First-principles data

Within r2SCAN+rVV10, Sr4SiP4 in P42/nmc is found to have a Sr RMS displacement per axis at 0 K of 0.044 angstrom, a Si RMS displacement per axis at 0 K of 0.048 angstrom and a P RMS displacement per axis at 0 K of 0.053 angstrom.

Within r2SCAN meta-GGA, PbHoCuSe3 in Pnma is found to have a Pb RMS displacement per axis at 0 K of 0.047 angstrom, a Ho RMS displacement per axis at 0 K of 0.036 angstrom, a Cu RMS displacement per axis at 0 K of 0.054 angstrom and a Se RMS displacement per axis at 0 K of 0.043 angstrom.

Within r2SCAN+rVV10, HfSeS in P21/m is found to have a Hf RMS displacement per axis at 0 K of 0.034 angstrom, a Se RMS displacement per axis at 0 K of 0.040 angstrom and a S RMS displacement per axis at 0 K of 0.048 angstrom.

Ca3Cr2Ti3O12 in Ia-3d was studied in r2SCAN+U, where its Ca RMS displacement per axis at 0 K equals 0.048 angstrom, its Cr RMS displacement per axis at 0 K equals 0.037 angstrom, its Ti RMS displacement per axis at 0 K equals 0.038 angstrom and its O RMS displacement per axis at 0 K equals 0.056 angstrom.

Within r2SCAN meta-GGA, FePt2O6 in P-31m is found to have a Fe RMS displacement per axis at 0 K of 0.043 angstrom, a Pt RMS displacement per axis at 0 K of 0.025 angstrom and an O RMS displacement per axis at 0 K of 0.052 angstrom.

Within r2SCAN meta-GGA, BaMg2FeH8 in P-3m1 is found to have a Ba RMS displacement per axis at 0 K of 0.038 angstrom, a Mg RMS displacement per axis at 0 K of 0.057 angstrom, a Fe RMS displacement per axis at 0 K of 0.040 angstrom and a H RMS displacement per axis at 0 K of 0.141 angstrom.

Within r2SCAN meta-GGA, GeNb3S6 in P63/mcm is found to have a Ge RMS displacement per axis at 0 K of 0.058 angstrom, a Nb RMS displacement per axis at 0 K of 0.034 angstrom and a S RMS displacement per axis at 0 K of 0.046 angstrom.

Within r2SCAN meta-GGA, V3S in I-42m is found to have a V RMS displacement per axis at 0 K of 0.040 angstrom and a S RMS displacement per axis at 0 K of 0.045 angstrom.

Within r2SCAN meta-GGA, Y10Mn13C18 in I-43m is found to have an Y RMS displacement per axis at 0 K of 0.034 angstrom, a Mn RMS displacement per axis at 0 K of 0.038 angstrom and a C RMS displacement per axis at 0 K of 0.055 angstrom.

Within r2SCAN meta-GGA, TbSF in P4/nmm is found to have a Tb RMS displacement per axis at 0 K of 0.032 angstrom, a S RMS displacement per axis at 0 K of 0.047 angstrom and a F RMS displacement per axis at 0 K of 0.059 angstrom.

MgScInS4 in Imma was studied in r2SCAN meta-GGA, where its Mg RMS displacement per axis at 0 K equals 0.061 angstrom, its Sc RMS displacement per axis at 0 K equals 0.049 angstrom, its In RMS displacement per axis at 0 K equals 0.039 angstrom and its S RMS displacement per axis at 0 K equals 0.052 angstrom.

hexagonal yttrium indate in P63cm was studied in r2SCAN meta-GGA, where its Y RMS displacement per axis at 0 K equals 0.035 angstrom, its In RMS displacement per axis at 0 K equals 0.033 angstrom and its O RMS displacement per axis at 0 K equals 0.055 angstrom.